Computed values

According to DFT-LDA, BaFe<sub>2</sub>P<sub>2</sub>I<sub>2</sub> [Immm, no. 71] has a largest spin moment on one atom of 1.152 μB.
According to GGA-PBEsol, NbZrTi<sub>2</sub>O<sub>8</sub> [P-4m2, no. 115] has a largest spin moment on one atom of 0.294 μB.